{"formula": "gaseous MgCl(NiPr2)", "case": "name: chloro(diisopropylamido)magnesium", "xc": "ωB97X-D3(BJ)", "Mg–Cl distance [Å]": 2.187, "Mg–N distance [Å]": 1.891, "chlorine–magnesium–nitrogen angle [°]": 180}